Computed values

r2SCAN gives orthorhombic W3O8 [No. 65] a heat of formation of -2.2 eV atom⁻¹. When W3O8 (phase not stated) is measured, the formation enthalpy is -2232.2 kJ/mol (298 K).
r2SCAN+rVV10 predicts that monoclinic MnSnO3(OH) [No. 9] has a heat of formation of -1.8 eV atom⁻¹.